Computed values

monoclinic HfO2 (P21/c), interstitial manganese atom (Mn_i), lowest-energy structure on the migration pathway by PBEsol (remark: a rival form or path lies close; not checked against measurements) => relaxation volume of the defect with charge +3, electron chemical potential at the VBM 7.1 Å³, Ω_rel for q = +3 with EF at the conduction-band minimum 11.5 Å³
diamond cubic Si (Fd-3m), Zn on Si's site next to a vacancy of Si, in its lowest form at each charge by r²SCAN (remark: the spin is unsure) => relaxation volume of the defect with charge -2, electron chemical potential at the VBM -10.7 Å³, Ω_rel for q = -2 with EF at the conduction-band minimum -5.1 Å³, gradient of formation energy against tensile biaxial strain, (001) plane, charge -2, p-type limit (EF at VBM) 82 meV/%, strain sensitivity of the defect formation energy under [110] uniaxial tensile stress, signed minimum over orientations (q = -2, Fermi level at VBM) 14 meV/%, formation energy change per unit tensile strain under [110] uniaxial stress, highest value over orientations, q = -2, EF at the valence band maximum 63 meV/%